Calculated properties

Calculations on Al6Re (Cmcm) (off-stoichiometric, +0.2 at.% Al) with RPBE + dilute-defect thermodynamics (remark: the same calculation in r2SCAN missed its lab check on diffusion in compounds; a lower path may exist; may depend on the cell's size) yield a total effective activation energy along a for diffusion by vacancy pairs (divacancies) at 300 °C, formation plus migration of 4.30 eV.